First-principles data

At the HSE06 hybrid DFT level, C10H8Br2Cl2N2Pd (P-1) shows a computed band gap of 3.96 eV.
According to HSE06 hybrid DFT, YZrNO2 (I212121) has a computed band gap of 3.45 eV.
At the HSE06 hybrid DFT level, Mg4Sc5Ni (P4/mmm) shows a computed band gap of 0.00 eV.
According to HSE06 hybrid DFT, Sn3Ge4SeTe6 (C2/m) has a computed band gap of 0.44 eV.
According to DFT (PBEsol), Ag4Cd2SiGeS8 (Pm) (+1% isotropic strain within the (001) plane) has a computed band gap of 0.77 eV.
At the r2SCAN+rVV10 level, Ge3Te4 (R-3m) (4 GPa) shows a computed band gap of 0.00 eV.
According to HSE06 hybrid DFT, TiCu3Al8 (C222) (3 GPa) has a computed band gap of 0.00 eV.
According to r2SCANh, LiCa2AgCl6 (R3) (+2% equibiaxial strain in (0001), other strain components zero) has a computed band gap of 5.04 eV.
According to TM, orthorhombic MoF6 has a computed band gap of 4.02 eV.
According to HSE06 hybrid DFT, CaSn2Bi2 (R-3m) (-3% equibiaxial strain in (10-10), other strain components zero) has a computed band gap of 0.00 eV.
At the DFT (PBEsol) level, Au9CuAg2 (Cmmm) (16 GPa) shows a computed band gap of 0.00 eV.
At the r2SCAN+D3(BJ) level, Sn2As2Se5 (P-3m1) (+4.5% shear strain between [1-100] and [0001]) shows a computed band gap of 0.26 eV.